crystal; space group; functional; result
Ni6AlAs; P4/mmm; r²SCAN; "width of the hyperbolic frequency range 0.00 eV; average interband ε₂ between 800 and 2500 nm 55"
Cs2TlRuF6; Fm-3m; HSE; calculated direct band gap 2.70 eV
Ir2PdZn6; P-31m; r²SCAN; "mean Bader charge on iridium atoms -0.84 e; mean Bader charge on palladium atoms -0.52 e; mean Bader charge on zinc atoms 0.37 e"
orthorhombic AlZn5Hf6; Immm; r²SCAN; "imaginary part of the interband dielectric function at 3 eV 16; imaginary part of the interband dielectric function at 5 eV 6.3"